## AZTS (Ag<sub>2</sub>ZnSnS<sub>4</sub>) (space group I-42m)
r2SCAN results
density: 4.78 g/cm³
energy above competing phases: 20 meV/atom
cohesive energy: 3.27 eV/atom
measured: Ag2ZnSnS4 (pirquitasite, I-4): density 4.822 g/cm³ (X-ray density, natural mineral)